Computed values

Q: What does PET-OMAD-S (machine-learned potential) give for the (100) surface of HfTaAu (P4/nmm) (6.9 Å film)?
A: The surface energy is 2.23 J/m².

Q: What does LDA give for the (10-10) surface of BaPt3 (R-3m) (5.2 Å film) (remark: doubtful: it includes the strain energy of another functional's geometry)?
A: The surface energy is 1.72 J/m².

Task: estimate the vdW-DF2 result for a (110) slab of tetragonal TiTaNbRu<sub>3</sub> (No. 99) (8.6 Å film) (remark: doubtful: it includes the strain energy of another functional's geometry).
Answer: surface energy 1.92 J/m²

Task: estimate the AM05 result for a (101) slab of tetragonal Zr<sub>2</sub>Ni<sub>2</sub>Sb (No. 127) (9.6 Å film) (remark: doubtful: it includes the strain energy of another functional's geometry).
Answer: surface energy 1.96 J/m²